Computed values

CaAuAs, thin (11-20)-oriented layer, slab thickness of about 11 Å, indexed in the ordered cell, As atoms nearest the surface replaced with Bi / hybrid DFT (HSE06) / DOS near EF (about ±0.2 eV) 0.242 states/eV per atom